DFT results

RuNiPt2 (#225), on the lattice of RuNiAl2; PBEsol; average distance from each atom to its closest neighbor 2.529 Å; average Pt-site bond length (8 nearest neighbors) 2.529 Å
GaAl4AsSb4 (#160), +3% biaxial strain in the (0001) plane, other dimensions held; PBEsol; average distance from each atom to its closest neighbor 2.646 Å; shortest Al–neighbor distance in the first coordination shell 2.482 Å; longest Al–X distance (X = first-shell neighbor) 2.702 Å